{"formula": "gaseous Hf(MeCp)", "case": "name: (methylcyclopentadienyl)hafnium", "xc": "binary-encounter-Bethe (BEB) theory on Hartree-Fock orbitals with an ωB97M-V threshold", "remark": "not checked against measurements; its ionization threshold is unsure", "ionization rate constant Kiz for Maxwellian electrons at Te = 2 eV [m³/s]": 4.2e-15, "ionization rate constant Kiz for Maxwellian electrons at Te = 3 eV [m³/s]": 1.6e-14}
{"formula": "gaseous SnH(OMe)3", "case": "name: hydridotrimethoxotin", "xc": "binary-encounter-Bethe (BEB) theory on G0W0 levels//ωB97X-D3(BJ)", "remark": "not checked against measurements", "ionization rate constant Kiz for Maxwellian electrons at Te = 2 eV [m³/s]": 3.2e-16, "ionization rate constant Kiz for Maxwellian electrons at Te = 3 eV [m³/s]": 3e-15, "ionization rate constant Kiz for Maxwellian electrons at Te = 5 eV [m³/s]": 2.1e-14, "ionization rate constant Kiz for Maxwellian electrons at Te = 10 eV [m³/s]": 1.2e-13}